Simulation summary

We ran PBEsol on HSE06 geometries on interstitial iron in elemental silicon-I (charge +1, spin 3/2, about C3v symmetry, nucleus: Si with 4 Si at 2.35 to 2.36 Å, 4.53 Å from the atom with the most spin, mean of 3 alike) (remark: the isotropic part lacks core polarization) and found that its isotropic ²⁹Si hyperfine parameter A_iso is -1.84 MHz and its anisotropic part b of the silicon-29 hyperfine interaction (where A∥ = a + 2b) is -0.36 MHz.